Simulation summary

Task: estimate the a calculation of effective masses (r2SCAN on HSE06's structure, without spin-orbit coupling) result for BiAsO4 (P21/m).
Answer: holes' distance to the next band at their edge 0.06 eV

Q: What does a calculation of effective masses (r2SCAN on HSE06's structure, without spin-orbit coupling) give for Be3Ga4AlSi3BN12 (No. 7)?
A: The holes' distance to the next band at their edge is 0.09 eV.